{"compound": "O_i near the HfO2/SiO2/Si0.5Ge0.5(001) interface (Si0.5Ge0.5 strained to Si)", "system": "0.8 Å inside the amorphous SiO2 layer from interface 1, the top (001) Si0.5Ge0.5 face, coordinated by 2 Si when q = 0 and by 2 Si when q = -2", "method": "TASK", "remark": "one site in one model; one charge is only metastable; includes a wider rearrangement of the stack; its rebonding leaves an atom further out short of a bond; not converged with the cell's size; its depth differs with its charge; the same calculation in HSE06 missed its lab check", "thermodynamic charge-state transition energy (-1/-2) from the valence band top of Si0.5Ge0.5 [eV]": -0.04}
{"compound": "Ge vacancy near the interface of pseudomorphic Si0.5Ge0.5 on Si(001)", "system": "in Si0.5Ge0.5, 2.1 Å from interface 1, bonded to 4 Si atoms", "method": "DFT (r2SCAN)", "remark": "one site in one model; a metastable level in HSE06; a nearby site is lower; a lower state of another sort isn't counted; not converged with the cell's size; the same calculation in HSE06 missed its lab check", "thermodynamic charge-state transition energy (0/-2) from the valence band top of Si0.5Ge0.5 [eV]": 0.14}
{"compound": "regular Si–Si bond with an extra F near the interface of SiO2 on Si0.5Ge0.5(001) strained to the silicon lattice", "system": "1.6 Å from interface 1 on the Si0.5Ge0.5 side", "method": "hybrid DFT (HSE06)", "remark": "one site in one model; its depth differs with its charge; this method missed its lab check", "thermodynamic charge-state transition energy (+1/-1) from the valence band top of Si0.5Ge0.5 [eV]": 0.37}